First-principles data

Calculations on Al1 Au5 in Cmmm, #65 with DFT (r2SCAN) yield a theoretical density of 16.44 g/cm3, an average nearest-neighbor distance ⟨d_NN⟩ of 2.800 Å, a lattice parameter a of 3.999 Å, a unit cell dimension b of 12.17 Å, a cell parameter along the c axis of 4.198 Å and a mean distance d_avg of the 12 nearest atoms from the Au site of 2.897 Å.